DFT results

Crystal & Symmetry & Functional & Density [g/cm³] & Mean distance to the nearest neighbour [Å] & Lattice constant a [Å] & Lattice constant b [Å] & Lattice constant c [Å] & Β of the conventional cell [°] \\
\hline
monoclinic Ga5Sb3N5As3 & No. 6 & DFT-PBEsol & 6.293 & 2.018 & 8.337 & 3.190 & 10.39 & 105.7 \\